{"compound": "MnNi₂", "space_group": "I4/mmm", "system": "(1 1 0) face, film thickness 3.7 Å", "method": "PBE", "work function Φ [eV]": 4.55}
{"compound": "AgAuIn2N2I2", "space_group": "C2", "method": "PBE", "cell volume per atom [Å^3/atom]": 25.2}
{"compound": "Ba₃Sc₂O₆", "space_group": "I4/mmm", "system": "(1 0 1) face, film thickness 8.1 Å", "method": "SevenNet-l3i5 (machine-learned potential)", "surface energy σ [J/m^2]": 0.64}
{"compound": "CuGaSTe", "space_group": "R3m", "system": "(11-20) surface, 7.9 Å film", "method": "HSE06", "ionization energy [eV]": 5.47}
{"compound": "CoCu₂", "space_group": "I4/mmm", "system": "(1 0 0) face, film thickness 6.1 Å", "method": "WC", "computed VBM–CBM gap [eV]": 0.00}
{"compound": "ordered W₀.₇₅Mo₀.₂₅SeTe", "space_group": "Pm", "system": "tantalum on the tungsten site (Ta_W) (next to 4 Se, 2 Te and 2 W), 1 of 6 replaced", "method": "SevenNet-0 (machine-learned potential)", "remark": "doubtful: it includes the strain energy of another functional's geometry", "energy of substitution [eV]": -0.85}
{"compound": "hafnium dioxide (HfO₂)", "space_group": "P4₂/nmc", "system": "(1 0 0) face, film thickness 10.8 Å", "lab value": "HfO2 (phase not stated): electron affinity = 2.5 eV", "method": "HSE06", "remark": "doubtful: the cells may differ in a second way, such as a distortion that only some of them made, so their differences needn't come from the stated change", "EA [eV]": 1.53}
{"compound": "AlGaN2", "system": "sheet", "method": "HSE06", "ionization energy [eV]": 6.02}
{"compound": "InGa₂Al₃P₆", "space_group": "P31m", "method": "MACE-MPA-0 (machine-learned potential)", "shear modulus (VRH average) [GPa]": 41.68, "Young's modulus (Voigt–Reuss–Hill average) [GPa]": 107.6, "maximum zone-centre phonon frequency ω_max of the modelled cell [cm-1]": 400.3, "energy relative to the composition-weighted average of GaAlP₂ and InAlP₂ in their P3m1 forms [meV per atom]": 1.161, "Poisson's ratio from the Hill-averaged bulk and shear moduli": 0.291, "theoretical Vickers hardness (H_v, empirical model) [GPa]": 6.294}
{"compound": "GaAlInP₃", "space_group": "P3m1", "system": "(112̄0) face, film thickness 4.0 Å", "method": "PBEsol+D3(BJ)", "EA [eV]": 3.77}
{"compound": "Al₂TaVO₈", "space_group": "Cm", "system": "neutral vacancy on the aluminum sublattice (v_Al) (site 1 of 2), 36-atom cell, μ_i = μ_i(pure element)", "method": "PBEsol", "formation enthalpy [eV]": 12.72}
{"compound": "ordered Ga₀.₈Al₀.₂P", "space_group": "I4̄m2", "system": "(1 0 0) face, film thickness 5.8 Å", "method": "RPBE", "ionization energy [eV]": 5.26}
{"compound": "Ca₂ZnCoSi₄O₁₂", "space_group": "C2", "method": "PBEsol", "maximum atom-resolved spin moment [μ_B]": 2.500, "energy relative to the composition-weighted average of CaCoSi₂O₆ and CaZnSi₂O₆ in their C2/c forms [meV per atom]": 5.825}
{"compound": "FeAsCl", "space_group": "Pmn2₁", "system": "(0 1 0) face, film thickness 22.9 Å", "method": "r²SCAN", "remark": "doubtful", "EA [eV]": 4.71}
{"compound": "Sn8Te3SSe4", "system": "sheet", "method": "HSE06@PBE", "EA [eV]": 3.18}
{"compound": "EuGe2-type calcium disilicide", "system": "(112̄0) face, film thickness 5.8 Å", "method": "LDA", "work function Φ [eV]": 4.25}